First-principles data

- cubic Cu₂Mg (Fd3̄m): DFT-LDA elastic constant C33 163 GPa, elastic constant C44 54.6 GPa, elastic constant C66 54.6 GPa [experiment: C44 = 42.3 GPa]
- body-centered cubic Rb: PBE+D3 elastic constant C33 3.6 GPa, elastic constant C44 2.3 GPa, elastic constant C66 2.3 GPa [experiment: C44 = 1.7 GPa (bcc, 298 K)]